First-principles data

Ni19Y5 (space group R-3m, no. 166); r²SCAN; Bader partial charge averaged over Y sites: 1.64 e; Bader partial charge averaged over Ni sites: -0.43 e
C12H6O3 (space group C2/c, no. 15); r2SCAN+rVV10; mean Bader basin volume V_Bader of C: 9.9 Å^3; mean Bader basin volume V_Bader of H: 6.2 Å^3; mean Bader basin volume V_Bader of O: 14.5 Å^3
Cu3O2F2 (space group P21/c, no. 14); r2SCAN+U; oxygen electric field gradient (V_zz): -2.48 ×10²¹ V/m²; EFG asymmetry parameter η at the O site: 0.44; modulus of the oxygen nuclear quadrupole coupling e²Qq/h: 1.53 MHz; highest O NQR frequency: 0.444 MHz; fluorine electric field gradient (V_zz): 5.26 ×10²¹ V/m²; EFG asymmetry parameter η at the F site: 0.88
MoAt3 (space group P63/mcm); r2SCAN+rVV10 shifted to the HSE06 gap; ordinary index n_o at 589 nm (E ⊥ c): 3.16; n (E ∥ c, λ = 589 nm): 3.68
Au2PdGe4 (space group P2/m, no. 10); r²SCAN; volume per atom: 19.8 A^3/atom
Nb2Pd4Au3 (space group C2/m); r²SCAN; G-modulus: 70.7 GPa; modulus of elasticity: 190 GPa; Poisson's ratio: 0.34; density: 13.8 g/cc; bulk modulus (K): 199 GPa; universal elastic anisotropy (A_U): 0.87
Ni7Pd (space group P-6m2); r²SCAN; stiffness matrix element C11: 365 GPa; stiffness matrix element C12: 152 GPa; stiffness matrix element C13: 119 GPa; stiffness matrix element C33: 343 GPa; stiffness matrix element C44: 49.5 GPa
Sn2Pt2Sr3 (space group Pbcm, no. 57); r²SCAN; mean Bader basin volume V_Bader of Sr: 20.5 Å^3; mean Bader basin volume V_Bader of Pt: 31.0 Å^3; mean Bader basin volume V_Bader of Sn: 34.7 Å^3
ordered Sn0.5Si0.5Se2 (space group P-42c, no. 112); r2SCAN+rVV10 shifted to the HSE06 gap; RI (long-wavelength limit): 2.65; high-frequency relative permittivity: 7.00; real refractive index (589 nm): 2.90; zero-frequency electronic birefringence Δn(0): 0.091; birefringence at a wavelength of 589 nm: 0.180; direct-transition absorption onset at α = 1 × 10⁴ cm⁻¹: 1.48 eV
InRbP2S7 (space group C2, no. 5); r2SCAN+rVV10; mean Bader basin volume V_Bader of Rb: 28.9 Å^3; mean Bader basin volume V_Bader of In: 15.2 Å^3; mean Bader basin volume V_Bader of P: 10.2 Å^3; mean Bader basin volume V_Bader of S: 30.1 Å^3
CuLa6Te5 (space group C2/m, no. 12); r2SCAN+rVV10; n(Te 5s) per atom summed over filled states: 1.6; Te 5s-band center vs. E_F (occupied states): -12.05 eV; n(Te 5p) per atom summed over filled states: 4.4; Te 5p-band center vs. E_F (occupied states): -3.79 eV
Pd8Fe2Hf (space group C2/m, no. 12); HSE; calculated energy gap: 0.00 eV
CeLiOTe (space group P4/nmm, no. 129); r²SCAN; convex hull distance ΔE_hull: 10 meV per atom; energy of cohesion: 5.11 eV atom⁻¹; density: 5.70 g/cc; ΔE_f with SOC: -2.440 eV atom⁻¹
Ga2Rh2HfMg (space group P-3m1, no. 164); r²SCAN; Rh–Ga nearest-neighbor distance: 2.50 Å; Mg–Ga nearest-neighbor distance: 2.89 Å; Hf–Rh nearest-neighbor distance: 2.92 Å
In2Te2Se (space group Cc); r2SCAN+rVV10; splitting of the top two valence bands: 0.01 eV
NaBe2(BO3)F2 (space group C2); r²SCAN; pressure coefficient of the band gap dE_g/dP: 168 meV/GPa; calculated dE_g/d ln V: -5.13 eV; calculated direct band gap deformation potential ∂E_g,dir/∂ln V: -5.13 eV; bulk modulus (K): 30.5 GPa